First-principles data

| Crystal | Space group | System | Theory | Remark | Substitution energy [eV] |
|---|---|---|---|---|---|
| La6IrCo | R-3 | Pd substituting for Co, 1 in 4 | MACE-MPA-0 (machine-learned potential) | - | -0.86 |
| A15 V3Pt | - | substitutional Ga on the Pt site (Ga_Pt), 1-in-8 replacement | BEEF-vdW | doubtful: it includes the strain energy of another functional's geometry | 0.46 |
| ZrPt3S3Se5 | #6 | substitutional Cl on the S site (Cl_S) (next to 2 Pt and 1 Zr), 1-in-6 replacement | HSE06+D3(BJ) | - | 0.34 |
| SiSSe | P-1 | Cl substituting for S, 1 in 12 | HSE06+D3(BJ) | doubtful: it includes the strain energy of another functional's geometry | 1.08 |
| NaCl-type indium monotelluride | - | substitutional Na on the In site (Na_In), 1-in-16 replacement | r2SCAN | - | -1.32 |
| Mo2V2STe7 | #156 | substitutional Cr on the vanadium site (Cr_V) (6-fold site), 1-in-6 replacement | PET-OMat-S (machine-learned potential) | doubtful: it includes the strain energy of another functional's geometry | 0.46 |
| Li2CaGe | Fm-3m | Cd substituting for Li, 1 in 32 | PBEsol | - | 0.95 |
| Mg3HgZn4Te8 | P3m1 | In substituting for Zn (site 1 of 4), 1 in 12 | LDA | doubtful: it includes the strain energy of another functional's geometry | 0.81 |
| In4N3As | Pmm2 | Si substituting for In (next to 2 N), 1 in 16 | r2SCAN+SOC | doubtful: it includes the strain energy of another functional's geometry | -0.59 |
| ZrTiFe2 | #123 | substitutional Nb on the Ti site (Nb_Ti), 1-in-8 replacement | HSE06 | - | 0.89 |
| Co2AlSi2 | #164 | substitutional Fe on the Co site (Fe_Co), 1-in-18 replacement | r2SCAN | - | 0.85 |
| Lu3Au3Sb4 | #220 | substitutional Hf on the Lu site (Hf_Lu), 1-in-12 replacement | PBEsol | doubtful | 1.69 |
| Cd3Zn3Se5Te | Cm | In substituting for Cd (site 2 of 3), 1 in 9 | BEEF-vdW | doubtful: it includes the strain energy of another functional's geometry | 0.87 |
| Cd3HgTe4 | Amm2 | As substituting for Te (next to 4 Cd), 1 in 16 | PBEsol | doubtful | 1.28 |
| iridium sesquisulfide | #60 | substitutional Pt on the Ir site (Pt_Ir), 1-in-16 replacement | r2SCAN+rVV10 | - | 1.03 |
| La2Ir2Cu | C2/m | Ba substituting for La, 1 in 12 | rMS-RPBEl | doubtful: it includes the strain energy of another functional's geometry | 1.56 |